Computed values

freestanding HfO$_{2}$ thin film with (111) surfaces and 5 cation layers derived from the cubic P-43m structure, 2 O replaced by 2 F apiece on each surface per 44 Å² cell
functional: r2SCAN+rVV10
remark: not checked against measurements; the film left that phase as it relaxed, and what it became depends on the search
spacing between cation layers 1 and 2 (counted from the surface, mean of both faces): 3.114 Å
spacing between cation layers 2 and 3 (counted from the surface, mean of both faces): 3.113 Å